{"formula": "amorphous ZnSnO3", "case": "reaction Sn-O + H2O → Sn-OH + H-O of one molecule with one Sn-O bond, at one 2.02 Å bond picked for a low transition state, with the attacked Sn bonded to 5 O, and the leaving O to 1 Zn and 2 Sn at angles of 117° and 141° to the bond", "xc": "rev-vdW-DF2 on r2SCAN+rVV10 geometries", "remark": "barely checked against measurements; a learned potential made the glass; other bonds change too; probably about 0.2 eV too low, to judge by coupled cluster on molecules; the search is unsure in glasses with a metal; the energy may include a settling of the glass", "energy of the transition state with respect to the separated reactants (free molecule and glass) [eV]": 0.74}